Computed values

Task: estimate the DFT (r2SCAN) result for rhombohedral Cd3SnSeTe3 (R3m) (in the SnGe3SeTe3 lattice).
Answer: density of electronic states g(E) within roughly 0.2 eV on either side of the Fermi level 0.143 states/eV per atom

Task: estimate the optB88-vdW result for hexagonal Pt2Ge (P-62m) (in the Ni2Ge lattice).
Answer: density of electronic states g(E) within roughly 0.2 eV on either side of the Fermi level 0.177 states/eV per atom

Q: What does BEEF-vdW give for tetragonal AgEuSeF (P4/nmm)?
A: The density of electronic states g(E) within roughly 0.2 eV on either side of the Fermi level is 2.895 states/eV per atom, the spin polarization near the Fermi level is 99.17 % and the largest on-site spin moment is 6.646 μ_B.

Task: estimate the BEEF-vdW result for tetragonal HgRh2Nb (I4/mmm) (biaxially strained by +1% in the (001) plane).
Answer: density of electronic states g(E) within roughly 0.2 eV on either side of the Fermi level 0.470 states/eV per atom, mean magnitude of the group velocity on the Fermi surface 4.882 10⁵ m/s, energy relative to the unstrained structure 1.579 meV atom⁻¹ and mean biaxial stress (tension positive) 1.730 GPa

Q: What does AM05 give for hexagonal molybdenum mononitride (MoN) (P63/mmc) (+1.5% [0001] uniaxial strain)?
A: The density of electronic states g(E) within roughly 0.2 eV on either side of the Fermi level is 0.380 states/eV per atom, the energy relative to the unstrained structure is 4.810 meV atom⁻¹ and the uniaxial stress σ (positive in tension) is 10.68 GPa.

Q: What does BLYP give for tetragonal AlNi2 (I4/mmm)?
A: The density of electronic states g(E) within roughly 0.2 eV on either side of the Fermi level is 0.674 states/eV per atom and the mean magnitude of the group velocity on the Fermi surface is 3.880 10⁵ m/s.

Task: estimate the r²SCAN+rVV10 result for BaAuZnIn (R3m).
Answer: density of electronic states g(E) within roughly 0.2 eV on either side of the Fermi level 0.730 states/eV per atom and mean magnitude of the group velocity on the Fermi surface 3.950 10⁵ m/s

Q: What does DFT (PBEsol) give for tetragonal Cu2Hf3 (I4/mmm) (at p = 4 GPa)?
A: The density of electronic states g(E) within roughly 0.2 eV on either side of the Fermi level is 0.703 states/eV per atom.

Task: estimate the r²SCAN+SOC result for tetragonal ZnIr2Ti (P4/mmm).
Answer: density of electronic states g(E) within roughly 0.2 eV on either side of the Fermi level 0.120 states/eV per atom

Q: What does DFT (LDA) give for tetragonal Cu2ScInO2Te2 (P4mm) (at p = 10 GPa)?
A: The density of electronic states g(E) within roughly 0.2 eV on either side of the Fermi level is 0.209 states/eV per atom.

Q: What does optPBE-vdW give for hexagonal Zn3NiIr2Ti3 (P-62m) (remark: doubtful: the average over energy may be far from the value at the Fermi level itself, and can even change the other way)?
A: The density of electronic states g(E) within roughly 0.2 eV on either side of the Fermi level is 0.798 states/eV per atom.

Task: estimate the DFT (PBEsol) result for monoclinic Nb2Ta2CN (Pm) (in the Ta2V2CN lattice).
Answer: density of electronic states g(E) within roughly 0.2 eV on either side of the Fermi level 0.343 states/eV per atom, ħω_p (directional average) 5.444 eV and bulk resistivity × MFP, directional mean 10.91 10⁻¹⁶ Ω m²

Q: What does BEEF-vdW give for A15 IrV3 (+1.5% [001] uniaxial strain)?
A: The density of electronic states g(E) within roughly 0.2 eV on either side of the Fermi level is 0.688 states/eV per atom, the energy relative to the unstrained structure is 3.542 meV atom⁻¹ and the uniaxial stress σ (positive in tension) is 5.662 GPa.

Task: estimate the r²SCAN+D3(BJ) result for HfMoS4 (R3m).
Answer: density of electronic states g(E) within roughly 0.2 eV on either side of the Fermi level 0.198 states/eV per atom

Q: What does DFT (LDA) give for trigonal LaBa2S3 (P-3m1)?
A: The density of electronic states g(E) within roughly 0.2 eV on either side of the Fermi level is 0.316 states/eV per atom.

Q: What does rVV10 give for tetragonal ZnCuBa4 (P4/mmm)?
A: The density of electronic states g(E) within roughly 0.2 eV on either side of the Fermi level is 1.182 states/eV per atom.

Q: What does MS-PBEl give for orthorhombic PtTi3N (Pmmm)?
A: The density of electronic states g(E) within roughly 0.2 eV on either side of the Fermi level is 0.773 states/eV per atom.

Q: What does HISS+SOC give for tetragonal Al4AuCu3 (P4/mmm)?
A: The density of electronic states g(E) within roughly 0.2 eV on either side of the Fermi level is 0.232 states/eV per atom.

Q: What does r²SCAN+D3(BJ)+SOC give for rhombohedral In3As2 (R-3m)?
A: The density of electronic states g(E) within roughly 0.2 eV on either side of the Fermi level is 0.291 states/eV per atom.

Task: estimate the hybrid DFT (HSE06) result for orthorhombic ZnTi2Ge3 (Amm2) (biaxially strained by +2% in the (100) plane).
Answer: density of electronic states g(E) within roughly 0.2 eV on either side of the Fermi level 0.398 states/eV per atom, energy relative to the unstrained structure 7.884 meV atom⁻¹ and mean biaxial stress (tension positive) 3.874 GPa

Q: What does r²SCAN+rVV10 give for Zr2As (I4/mmm)?
A: The density of electronic states g(E) within roughly 0.2 eV on either side of the Fermi level is 0.563 states/eV per atom.

Task: estimate the DFT (r2SCAN) result for tetragonal InPd6V (P4/mmm).
Answer: density of electronic states g(E) within roughly 0.2 eV on either side of the Fermi level 0.618 states/eV per atom, spin polarization near the Fermi level 37.88 % and largest on-site spin moment 1.514 μ_B

Task: estimate the WC result for orthorhombic Ga2ZnCa (Cmcm).
Answer: density of electronic states g(E) within roughly 0.2 eV on either side of the Fermi level 0.365 states/eV per atom

Task: estimate the DFT (r2SCAN) result for tetragonal NiCo5 (P4/mmm) (in the Rh5Ni lattice).
Answer: density of electronic states g(E) within roughly 0.2 eV on either side of the Fermi level 0.878 states/eV per atom, spin polarization near the Fermi level -70.76 % and largest on-site spin moment 2.074 μ_B